- Ga3AlAs4 [Fmm2]: PBEsol calculated band gap 0.75 eV; vs experimental value: Ga0.75Al0.25As (alloy, F-43m): band gap = 1.81 eV (film, 300 K, direct, reflectivity)
- Mo1 Nb1 Si6 W1 [No. 42], +1.2% equibiaxial strain in (001): r²SCAN calculated band gap 0.00 eV
- Mo1 Ru1 [No. 187], in the unit cell of RuIr: LDA calculated band gap 0.00 eV; vs experimental value: unstrained Mo0.5Ru0.5 (alloy): band gap = 0 eV (a metal, no gap)
- Hf1 O8 Ti1 Zr2 [No. 35], -1.5% equibiaxial strain in (001): r²SCAN calculated smallest direct gap 3.106 eV